Calculated properties

one-shot HSE06 on r2SCAN+rVV10 orbitals and geometries predicts that a free-standing (111) film of 5 cation layers cut from polar orthorhombic (Pca21) HfO2 (polar axis c, with 4 H2O taken up on each face and 1 × (H⁺ taken off on the positive face and H⁺ added on the negative face) per 45 Å² cell) (remark: not checked against measurements; some molecules are loosely bound and turn easily; sensitive to the arrangement of H; the k-mesh can miss a band edge) has an ionization potential (IP) on the positive-polarization side of 6.94 eV and an ionization energy of the negative polar surface of 5.94 eV.

r2SCAN+rVV10 gives an m-ZrO2 (110) slab in vacuum (P21/c, 8 cation layers) (at -1.5% biaxial strain, bare) (remark: not checked against measurements; the k-mesh can miss a band edge) an ionisation potential averaged over the two faces of 5.98 eV, an EA (average of both surfaces) of 1.83 eV and a computed energy band gap (counting any surface states) of 4.14 eV.

r2SCAN+rVV10 predicts that an m-Hf0.5Zr0.5O2 (001) slab in vacuum (P21/c, 6 cation layers) (Hf and Zr in alternate planes, in-plane lattice relaxed, with areas as cut, bare) (remark: not checked against measurements; the film left that phase as it relaxed, and what it became depends on the search; the k-mesh can miss a band edge) has an ionisation potential averaged over the two faces of 8.32 eV, an EA (average of both surfaces) of 3.51 eV and a computed energy band gap (counting any surface states) of 4.82 eV.